DFT results

amorphous Al2O3 surface with an OH density of 7.2 nm⁻², reaction O-H* + ZnEt2 → O-ZnEt* + C2H6 (first ligand exchange), surface supercell of 1.11 nm² by r²SCAN+rVV10 (remark: one patch of a glass that a learned potential made) → Bader charge of the reacting H atom at the transition state 0.46 e, Bader charge of the reacting Zn atom at the transition state 0.97 e, Bader charge of the reacting C atom at the transition state -0.41 e